## Ce2O(AsO4)2 (space group Cmce)
r²SCAN results
theoretical electronic band gap: 2.27 eV

## Br1 Gd3 O4 (space group Cmcm, no. 63)
HSE06 results
theoretical electronic band gap: 5.50 eV

## Hf6Cu7Zn16 (space group Fm-3m)
r²SCAN results
theoretical electronic band gap: 0.00 eV

## Cl1 La1 Se1 (space group Pnma, no. 62)
HSE06 results
theoretical electronic band gap: 2.09 eV

## I6 Mn2 Pb1 (space group C2/m, no. 12)
HSE06 results
theoretical electronic band gap: 3.30 eV

## Bi4O5F2 (space group P-1)
HSE06 results
theoretical electronic band gap: 3.50 eV

## WO(P2O7) (space group Pnma)
HSE06 results
theoretical electronic band gap: 3.64 eV

## Na2PuHf2Se6 (space group C2/m)
HSE06 results
theoretical electronic band gap: 0.00 eV